r²SCAN+U+rVV10 gives Cl₅FeRb₂ (Cm) a ΔE_f of -1.7 eV atom⁻¹.